DFT (LDA) run on L12 MnPt3 (space group Pm-3m), Co substituting for Mn, 25% Co finished: DOS within ~0.4 eV of E_F = 1.079 states/eV per atom, spin polarization ratio near the Fermi energy = -0.33 %, cell spin magnetic moment = 15.28 μB, maximum atom-resolved spin moment = 3.507 μB
HSEsol run on CrB-type titanium monoboride, (100) face, 4.9 Å thick film finished: computed band gap = 0.00 eV [expt.: bulk TiB (Pnma): band gap = 0 eV (a metal, no gap)]
DFT (r2SCAN) run on WRhPt14 (space group P4/mmm), neutral Pt vacancy (site 1 of 5), 32-atom cell finished: mean radial shift ⟨Δr⟩ of the defect's first neighbours (negative if inward) = -0.054 Å, maximum change in position of a host atom = 0.057 Å
DFT (r2SCAN) run on ZrIr2 (space group I41/amd), (001) surface, 18.5 Å film finished: avg. NN distance r_NN = 2.755 Å, film thickness measured between the outermost atomic centers = 16.31 Å, minimum atomic pair distance r_min = 2.735 Å
DFT (r2SCAN) run on Ba3FeN3 (space group P63/m), B substituting for N, 1 in 12 finished: DOS within ~0.4 eV of E_F = 0.239 states/eV per atom, spin polarization ratio near the Fermi energy = -24.24 %, cell spin magnetic moment = 1.895 μB, maximum atom-resolved spin moment = 1.677 μB
DFT (LDA) run on CaBiO2I (space group I4mm, tetragonal), Ca-site Y, 1 out of 5 (remark: doubtful: it includes the strain energy of another functional's geometry) finished: ΔE_sub = -0.25 eV
DFT (r2SCAN) run on TiV2 (space group P63/mmc, hexagonal), (10-10) face, 13.0 Å thick film finished: DOS within ~0.2 eV of E_F = 1.653 states/eV per atom
DFT (PBEsol) run on Ru4Ni (space group Immm, orthorhombic) (remark: without LO-TO splitting) finished: highest phonon wavenumber at q = 0 (without LO–TO splitting) = 253 cm⁻¹
DFT (r2SCAN) run on YPtZnAl2 (space group I4mm, tetragonal), neutral Al-on-Pt antisite defect, pure-element reservoirs, 25-atom supercell finished: energy of formation = 1.88 eV
HSE06+D3(BJ) run on Ga15Al9Se12P2S10 (space group Cm, monoclinic), pair in the far arrangement finished: computed largest eigenvalue gap in the neighborhood of the Fermi level = 0.765 eV, computed energy separation between the highest filled and lowest empty states = 0.000 eV
DFT (r2SCAN) run on K2CdGeSe4 (space group I-42m, tetragonal), (001) face, 6.8 Å thick film finished: surface energy per unit area = 0.70 J m⁻²
hybrid DFT (HSE06) run on Ga3AlP3As (space group Pmm2), Zn substituting for Al, 1 in 4 (remark: doubtful: it includes the strain energy of another functional's geometry) finished: ΔE_sub = 1.70 eV